Within HSE, monoclinic Cs1 Ga1 Se2 in C2/c, No. 15 is found to have a calculated least direct gap of 3.49 eV, a density of 4.15 g/cm³ and an energy above competing phases of -43 meV/atom.
trigonal As1 S2 W1 in P3, No. 143 was studied in HSE, where its calculated least direct gap equals 2.00 eV.
Within HSE06+D3, tetragonal K8 Se4 Te2 Zn1 in I-4, No. 82 is found to have a calculated least direct gap of 0.99 eV, a calculated band gap with spin-orbit coupling of 0.77 eV, a density of 3.59 g/cm³ and an energy above competing phases of 78 meV/atom.
monoclinic Hg2 Mo1 O4 in P2/c, No. 13 was studied in HSE, where its calculated least direct gap equals 4.00 eV, its calculated band gap with spin-orbit coupling equals 3.69 eV, its density equals 6.15 g/cm³ and its energy above competing phases equals 13 meV/atom.
Within r²SCANh, rhombohedral In1 O3 Ta1 in R-3, No. 148 is found to have a calculated least direct gap of 2.55 eV, a calculated band gap with spin-orbit coupling of 1.83 eV, a density of 6.46 g/cm³ and an energy above competing phases of 73 meV/atom.
Within HSE06+D3, hexagonal Mo1 Se2 in P63/mmc, No. 194 is found to have a calculated least direct gap of 2.01 eV, a density of 7.46 g/cm³ and an energy above competing phases of -240 meV/atom. Measurements on Mo1 Se2 (P63/mmc) find a smallest direct gap of 1.57 eV (300 K, A exciton transition energy, exciton binding not added) and a density of 6.9 g/cm³.
Within HSE, trigonal As1 Ba1 Ca2 Cd5 Mg1 P5 in P3m1, No. 156 is found to have a calculated least direct gap of 1.46 eV and a calculated band gap with spin-orbit coupling of 1.39 eV.
orthorhombic Cu2 S2 Se2 Sn1 Zn1 in Fmm2, No. 42 was studied in HSE, where its calculated least direct gap equals 0.84 eV.